Crystal & System & Theory & Remark & Result \\
\hline
atomic N adsorbed on TiN(111), with a full layer of F in the places of the next N & coverage 1.08 per nm² & r²SCAN+rVV10 & an idealized termination; a bond of the surface opens & d$_{min}$(N_ads-Ti_surf) 1.74 Å \\
N(ads) on bare TiC(100), atomic adsorption & coverage 0.82 per nm² & r²SCAN+rVV10 & a bond of the surface opens & d$_{min}$(N_ads-Ti_surf) 2.11 Å; d$_{min}$(N_ads-C_surf) 1.21 Å \\